DFT results

r2SCAN with semicore states run on InGaZnO4 (amorphous, low density, 5.24 g/cm³), In atom (bonded to 5 O at 2.04 to 2.28 Å), defect-free, quenched sample 2 (remark: such values missed their lab check, which had only other elements; a learned potential made the glass) finished: ¹¹⁵In nuclear quadrupole coupling constant (C_Q) = 152 MHz